Calculated properties

4H-SiC in P63mc, Mg on Si's site next to vanadium (V, which isn't a vacancy) on Si's site, 4H polytype, charge -2, spin 1/2, on the quasi-cubic site of Si and the quasi-cubic site of Si, about C1 symmetry by DFT-HSE06 -> net spin on all the C atoms -0.09 electrons, net spin on all the Mg atoms 0.00 electrons, net spin on all the Si atoms 0.06 electrons, net spin on all the V atoms 1.04 electrons